DFT results

BEEF-vdW gives tetragonal Zr8MoWGe6 in I-42m, No. 121 an average DOS within approximately ±0.4 eV of the Fermi level of 0.631 states/eV per atom.